First-principles data

Compound; Space group; Theory; Bulk modulus B0 [GPa]
cubic scandium tin carbide (Sc6Sn2C); Fm-3m, no. 225; r2SCAN meta-GGA; 81
Zr3MoC2N2; P-6m2; DFT (PBEsol); 279
monoclinic La6N2Se3S; C2, no. 5; PET-OMat-S (machine-learned potential); 78
orthorhombic ScV3O4Br4; Fmm2, no. 42; rVV10; 44
tetragonal intermetallic Ta3Pd2; I4/mmm, no. 139; SevenNet-0 (machine-learned potential); 209
rhombohedral HgCd3S3Se; R3m, no. 160; BEEF-vdW; 46
tetragonal intermetallic AgPdCuSn; I-4m2, no. 119; MACE-MPA-0 (machine-learned potential); 100
tetragonal intermetallic Ni4Zn3Al; I4/mmm, no. 139; DFT (PBEsol); 173
CaRhSi; P4/nmm; DFT (PBEsol); 77
orthorhombic Al5PAs2Sb2; Imm2, no. 44; HSE12s; 70
cubic intermetallic Ir3PtSn8; Pm-3m, no. 221; DFT (PBEsol); 127
InGa3Al2Sb6; C222; DFT (PBEsol); 51